Calculated properties

With r2SCAN+rVV10, we obtain for a free-standing TiO2(110) thin film (rutile, P42/mnm, 4 cation layers) (2×1 cell, with 1 × (O replaced by 2 F) on each face per 38 Å² cell) (remark: not checked against measurements) a mean bond length in cation layer 1 (counted from the surface, mean of both faces) of 1.920 Å and a mean bond length in cation layer 2 (counted from the surface, mean of both faces) of 1.947 Å.
Calculations on a free-standing (011) slab of polar orthorhombic (Pca21) ZrO2 with 8 cation layers (polar c axis, coverage of 3 HCl per 38 Å² on each face) with r2SCAN+rVV10 (remark: not checked against measurements; it may have no barrier to the lower form; only metastable) yield a mean bond length in cation layer 1 (counted from the polarization's positive face) of 2.206 Å, a mean bond length in cation layer 2 (counted from the polarization's positive face) of 2.148 Å, a mean bond length in cation layer 3 (counted from the polarization's positive face) of 2.131 Å, a mean bond length in cation layer 4 (counted from the polarization's positive face) of 2.132 Å, a mean bond length in cation layer 5 (counted from the polarization's positive face) of 2.142 Å and a mean bond length in cation layer 6 (counted from the polarization's positive face) of 2.166 Å.
With r2SCAN+rVV10, we obtain for an m-HfO2 (001) slab in vacuum (P21/c, 12 cation layers) (zero adsorbate coverage) (remark: not checked against measurements) a mean bond length in cation layer 1 (counted from the surface, mean of both faces) of 2.055 Å, a mean bond length in cation layer 2 (counted from the surface, mean of both faces) of 2.116 Å, a mean bond length in cation layer 3 (counted from the surface, mean of both faces) of 2.122 Å, a mean bond length in cation layer 4 (counted from the surface, mean of both faces) of 2.124 Å, a mean bond length in cation layer 5 (counted from the surface, mean of both faces) of 2.124 Å and a mean bond length in cation layer 6 (counted from the surface, mean of both faces) of 2.124 Å.
With r2SCAN+rVV10, we obtain for a freestanding Ga2O3 membrane with (001) faces and 6 cation layers, taken from the β polymorph (C2/m) (indexing cell 12.2 × 3.0 × 5.8 Å, surface cell 2×1, H2O coverage per face: 1 per 37 Å²) (remark: not checked against measurements) a mean bond length in cation layer 1 (counted from the surface, mean of both faces) of 1.945 Å, a mean bond length in cation layer 2 (counted from the surface, mean of both faces) of 1.930 Å and a mean bond length in cation layer 3 (counted from the surface, mean of both faces) of 1.930 Å.
With r2SCAN+rVV10, we obtain for a free-standing (111) film of 8 cation layers cut from polar orthorhombic (Pca21) Hf0.5Zr0.5O2 (polar axis c, Hf and Zr in alternate planes, with 1 × (F⁻ added on the positive face and O replaced by F on the negative face) per 45 Å² cell) (remark: not checked against measurements) a mean bond length in cation layer 1 (counted from the polarization's positive face) of 2.123 Å, a mean bond length in cation layer 2 (counted from the polarization's positive face) of 2.139 Å, a mean bond length in cation layer 3 (counted from the polarization's positive face) of 2.140 Å, a mean bond length in cation layer 4 (counted from the polarization's positive face) of 2.139 Å, a mean bond length in cation layer 5 (counted from the polarization's positive face) of 2.139 Å and a mean bond length in cation layer 6 (counted from the polarization's positive face) of 2.139 Å.
Calculations on an unsupported w-AlN(10-10) film (P6_3mc, 5 cation layers) (zero adsorbate coverage) with r2SCAN+rVV10 (remark: not checked against measurements) yield a mean bond length in cation layer 1 (counted from the surface, mean of both faces) of 1.824 Å, a mean bond length in cation layer 2 (counted from the surface, mean of both faces) of 1.877 Å and a mean bond length in cation layer 3 (counted from the surface, mean of both faces) of 1.888 Å.
Calculations on a free-standing (110) film of 11 cation layers cut from zinc blende (F-43m) ZnO (indices based on a 4.5 × 4.5 × 4.5 Å unit cell, bare surfaces) with r2SCAN+rVV10 (remark: not checked against measurements) yield a mean bond length in cation layer 1 (counted from the surface, mean of both faces) of 1.877 Å, a mean bond length in cation layer 2 (counted from the surface, mean of both faces) of 1.967 Å, a mean bond length in cation layer 3 (counted from the surface, mean of both faces) of 1.971 Å, a mean bond length in cation layer 4 (counted from the surface, mean of both faces) of 1.968 Å, a mean bond length in cation layer 5 (counted from the surface, mean of both faces) of 1.967 Å and a mean bond length in cation layer 6 (counted from the surface, mean of both faces) of 1.968 Å.